compound; system; functional; remark; ΔE_mix vs. isostructural 2D MnPSe3 and 2D MnSbSe3 [meV/atom]
Mn2SbPSe6; 2D form; PET-OMat-S (machine-learned potential); doubtful: the cell and its end members may not have kept one structure; -8.167